F on O's site in amorphous In-Ga-Zn oxide (In:Ga:Zn = 10:1:1)
functional: HISS
remark: a learned potential made the glass; not checked against measurements; the sites that gave a value needn't be typical
standard deviation over sites of the reaction energy of filling the O vacancy (from ½F2, charge 0 when empty and +1 when filled, Fermi level at the conduction band minimum): 0.66 eV